Compound; Space group; System; Method; Remark; E_surf [J/m2]; experiment
hcp Cu; -; (10-11) face; r²SCAN+rVV10; -; 1.97; Cu (Fm-3m): mean surface energy = 1.725 J/m² (crystal-vapor)
Sc3GeN; P4/mbm, tetragonal; (111) face; r2SCAN; -; 1.50; -
RbCuSe4; P212121, orthorhombic; (001) face; r²SCAN+rVV10; -; 0.25; -
GdNi2Al3; P6/mmm, hexagonal; (10-10) face; r2SCAN; -; 1.72; -
MgRh2Sb; Fm-3m, cubic; (221) face; r²SCAN+rVV10; -; 1.23; -
ZrB12; Fm-3m, cubic; (210) face; r2SCAN; -; 2.88; -
PdNb2O6; C2/c, monoclinic; (111) face; r²SCAN+U+rVV10; perhaps lowered by a distortion; 0.85; -
HgZnS2; R3m; (01-18) surface; r²SCAN+rVV10; -; 0.48; -
MgSnAsP; I212121; (001) surface; r2SCAN; may be polar; 1.01; -
NbFeAl; Amm2; (100) surface; r2SCAN; -; 2.17; -
Sr23CuHf4O32; Cm; (001) surface; r2SCAN; may be polar; 0.66; -
ReSi; P4/nmm, tetragonal; (110) face; r2SCAN; -; 2.14; -